Calculated properties

Within GGA-PBEsol, Ru diffusion in bulk fcc Rh (remark: the same calculation in r2SCAN missed its lab check; not relaxed in its magnetic state) is found to have a Ru_Rh–V_Rh pair migration barrier of 2.41 eV.